Simulation summary

HSE06 predicts that TaNb2Mo3 (space group Cmmm) (remark: doubtful: it includes the strain energy of another functional's geometry) has an E_form of -0.1 eV atom⁻¹.

r²SCAN gives Cd2V2O7 (space group C2/m) an E_form of -2.2 eV atom⁻¹.

r2SCAN+SOC gives Hf2ZrTaSi2 (space group Fmm2) (remark: doubtful: it includes the strain energy of another functional's geometry) an E_form of -0.7 eV atom⁻¹.

MACE-MPA-0 (machine-learned potential) gives YCuSnS3 (space group Ama2) an E_form of -1.1 eV atom⁻¹.

MACE-MPA-0 (machine-learned potential) gives ScHfZnIn (space group P4mm) an E_form of -0.3 eV atom⁻¹.

SCAN+rVV10 gives barium uranate (space group Pbcm) an E_form of -3.5 eV atom⁻¹. Experiment gives it a formation enthalpy of -1988.2 kJ/mol (298 K).

r2SCAN+rVV10 gives Sr2TaTiNi2As4 (space group C222) an E_form of -0.9 eV atom⁻¹.

LDA predicts that ScTi2Ir9 (space group P4/mmm) (remark: doubtful: it includes the strain energy of another functional's geometry) has an E_form of -0.7 eV atom⁻¹.

HSE06 gives Ca4S3 (space group R-3m) (remark: doubtful: it includes the strain energy of another functional's geometry) an E_form of -2.0 eV atom⁻¹.

r²SCAN predicts that Ca2Ag3AuSi2S8 (space group P2) has an E_form of -0.9 eV atom⁻¹.

r2SCAN+SOC gives InGaBP3 (space group Cm) (remark: doubtful: it includes the strain energy of another functional's geometry) an E_form of -0.3 eV atom⁻¹.

SevenNet-l3i5 (machine-learned potential) gives SnO2 (space group Fd-3m) an E_form of -1.4 eV atom⁻¹. When SnO2 (rutile, P42/mnm) is measured, the formation enthalpy is -138.8 kcal/mol.

r2SCAN+D3(BJ)-ATM predicts that Ti4GaC2S (space group P-6m2) has an E_form of -1.2 eV atom⁻¹.

HSE06 gives FeCuSb2Te2 (space group Pmc21) (remark: not the ground state) an E_form of -0.1 eV atom⁻¹.

r2SCAN+rVV10 gives BaPd2Ge (space group R-3m) (remark: doubtful: it includes the strain energy of another functional's geometry) an E_form of -0.7 eV atom⁻¹.

r²SCAN gives ordered CdS0.75Te0.25 (space group Cm) an E_form of -0.7 eV atom⁻¹.

MACE-MPA-0 (machine-learned potential) predicts that Ba6ZnHg2In3 (space group Immm) has an E_form of -0.4 eV atom⁻¹.

HSE06 gives V2MoMn (space group F-43m) (remark: doubtful: it includes the strain energy of another functional's geometry) an E_form of 0.3 eV atom⁻¹.

r2SCAN+rVV10+SOC predicts that Li8Pb3 (space group C2/m) has an E_form of -0.4 eV atom⁻¹.

PBEsol predicts that Hf4IrRh3As4 (space group P-43m) has an E_form of -1.0 eV atom⁻¹.

HSE06 predicts that AgInZrTe3 (space group P21/m) (remark: doubtful: it includes the strain energy of another functional's geometry) has an E_form of -0.6 eV atom⁻¹.

r2SCAN+rVV10 gives LiYCu2P2 (space group P-3m1) an E_form of -0.9 eV atom⁻¹.

r²SCAN gives m-lanthanum vanadate (remark: doubtful: it includes the strain energy of another functional's geometry) an E_form of -3.3 eV atom⁻¹.

PBEsol gives Tl3GaS4 (space group I422) an E_form of -0.1 eV atom⁻¹.